Computed values

La2Pd3AuAs4 [P-4m2] was studied in DFT (PBEsol), where its mean density of states in a window of roughly ±0.4 eV centred on EF equals 0.367 states/eV per atom. Y2RuNi3P4 [P-4m2] was studied in r2SCAN meta-GGA, where its a-axis length equals 3.970 angstrom and its unit cell dimension c equals 9.212 angstrom. Within DFT (PBEsol), Mn6Ga5 [P6_3/mmc] is found to have a mean density of states in a window of roughly ±0.4 eV centred on EF of 0.743 states/eV per atom, an electron spin polarization in an energy window around EF of 20.69 % and a largest on-site spin moment of 2.343 μB. Ru(i)^0 in Ba2RuN2 [I4/mmm] (25 atoms per supercell) was studied in SCAN+rVV10 (remark: doubtful: the moment doesn't fit the electron count, so bands are partly filled on this k-mesh), where its computed energy gap between occupied and unoccupied states equals 0.000 eV. Within r2SCAN meta-GGA, Se(Te) (site 2 of 3) in Sc5Te8 [C2/m] (sublattice concentration 1/16) is found to have a substitution energy of -0.75 eV. Within r2SCAN meta-GGA, Y6SiS5 [C2/m] is found to have an a-axis length of 6.847 angstrom, a unit cell dimension b of 11.87 angstrom, a unit cell dimension c of 6.854 angstrom and a lattice parameter β (conventional cell) of 109.4 °. Within r²SCAN+SOC, a (010)-oriented CaPtAl surface [Pbcm] (15.1 Å thin film) (remark: doubtful: it includes the strain energy of another functional's geometry) is found to have a surface energy per unit area of 1.41 J m-2. Within HSE06 hybrid DFT, La5PtZn4 [P4/mmm] is found to have a computed E_gap of 0.00 eV. Within DFT-LDA, Nb4Ir4Ga2BiSb [I-4] (remark: doubtful: it includes the strain energy of another functional's geometry) is found to have a ΔH_mix relative to Nb2Ir2GaBi (I-42d) and Nb2Ir2GaSb (I-42d) of 1.470 meV/atom. Within SevenNet-0 (machine-learned potential), Sc2Cr2CSi2 [C2/m] is found to have a G_VRH of 31.75 GPa, a polycrystalline Young's modulus (Hill) of 86.37 GPa, a ν_VRH of 0.360, a polycrystalline longitudinal elastic wave velocity vl of 5.776 km s⁻¹, an isotropic aggregate VS of 2.700 km s⁻¹ and a Debye temperature from elastic constants of 373.1 K. Within DFT (PBEsol), In(i)^0 in Au4In4Bi3Sb [Cm] (36 atoms per supercell) is found to have a largest displacement of a host atom of 2.818 angstrom. a (100)-oriented Pb4SnTe5 surface [I4/mmm] (9.1 Å thin film) was studied in DFT-LDA, where its ionization potential equals 4.83 eV. V(Se)^0 (site 2 of 4) in ordered Cd0.875Hg0.125S0.5Se0.5 [P1] (pure-element reservoirs, 32-atom supercell) was studied in DFT (PBEsol), where its formation energy equals 2.65 eV. Within HSE06 hybrid DFT, a (100)-oriented barite-type KBF4 surface (8.6 Å thin film) is found to have a surface energy per unit area of 0.18 J m-2. V(Ru)^0 (site 3 of 5) in Ru5Rh [C2/m] (36 atoms per supercell) was studied in DFT (PBEsol), where its mean density of states in a window of roughly ±0.4 eV centred on EF equals 0.914 states/eV per atom. P(O) in Fe3O4 [I4_1/amd] (sublattice concentration 1/16) was studied in r2SCAN meta-GGA, where its largest on-site spin moment equals 3.939 μB.